Formula	System	Functional	Remark	Mean Cl-Rh ICOHP (added Cl bonded to 3 Rh, in an fcc hollow) [eV]	Mean Cl-Rh bond order ICOBI (added Cl bonded to 3 Rh, in an fcc hollow)
Rh(111) slab, initially bare, with Cl surface coverage of 4.0 atoms per square nanometre	surface area of 0.75 nm² per cell	r2SCAN+rVV10	from a provisional projection; r2SCAN+rVV10's magnetism here may be an artefact	-1.82	0.26